First-principles data

r2SCAN run on Mo in Im-3m, F-N pair (F off-centre on a vacant Mo site and interstitial N), 108-site supercell, 2.30 Å apart, sharing no host neighbours, F beside 3 Mo, N beside 5 Mo finished: shortest N-Mo distance = 1.98 Å
r2SCAN run on MoP (molybdenum phosphide) in P-6m2, hexagonal, V_P–N complex, N coordinated by 6 Mo finished: shortest N-Mo distance = 2.30 Å, distance of N from the nearest ideal P site (a vacated one) = 0.07 Å